Calculated properties

We ran DFT-PBEsol on the (100) face of PdCo₂ in Immm, no. 71 (3.9-Å-thick slab) and found that its average DOS within approximately ±0.2 eV of the Fermi level is 1.187 states/eV per atom, its near-E_F spin polarization is -71.59 % and its largest single-site spin moment (m_max) is 1.979 Bohr magnetons.
We ran vdW-DF-cx on the (100) surface of Li3In in I4/mmm (8.4 Å film) and found that its average DOS within approximately ±0.2 eV of the Fermi level is 0.444 states/eV per atom.
When the (100) face of ScSrSi₄ in I4̄m2, no. 119 (4.2-Å-thick slab) is calculated with DFT-PBEsol (remark: doubtful), the average DOS within approximately ±0.2 eV of the Fermi level is 0.487 states/eV per atom.
We ran DFT (r2SCAN) on the (110) face of CoRuTa₂ in P4/mmm, no. 123 (4.3-Å-thick slab) and found that its average DOS within approximately ±0.2 eV of the Fermi level is 0.741 states/eV per atom.
We ran DFT (LDA) on the (001) face of S-Al₂CuMg (3.5-Å-thick slab) and found that its average DOS within approximately ±0.2 eV of the Fermi level is 0.791 states/eV per atom.
We ran DFT (r2SCAN) on the (112̄0) face of AlTiN₂ in P3m1, no. 156 (7.9-Å-thick slab) and found that its average DOS within approximately ±0.2 eV of the Fermi level is 0.401 states/eV per atom.
We ran DFT-PBE on the (010) face of MoW in Imma, no. 74 (6.7-Å-thick slab) (remark: doubtful) and found that its average DOS within approximately ±0.2 eV of the Fermi level is 0.908 states/eV per atom.
When the (100) surface of TaZrCu in I4mm (7.2 Å film) is calculated with r²SCAN+SOC, the average DOS within approximately ±0.2 eV of the Fermi level is 0.975 states/eV per atom.
When the (001) face of AlMoB MAB phase (6.2-Å-thick slab) is calculated with WC, the average DOS within approximately ±0.2 eV of the Fermi level is 0.694 states/eV per atom.
We ran DFT-PBEsol on the (112̄0) face of TiS in P6̄m2, no. 187 (9.7-Å-thick slab) and found that its average DOS within approximately ±0.2 eV of the Fermi level is 0.896 states/eV per atom.
When the (100) face of NiTiSi₂ in Pmn2₁, no. 31 (7.6-Å-thick slab) is calculated with DFT (r2SCAN), the average DOS within approximately ±0.2 eV of the Fermi level is 0.413 states/eV per atom.
When the (0001) surface of YGa3 in P63/mmc (4.5 Å film) is calculated with DFT-PBEsol (remark: doubtful), the average DOS within approximately ±0.2 eV of the Fermi level is 0.367 states/eV per atom.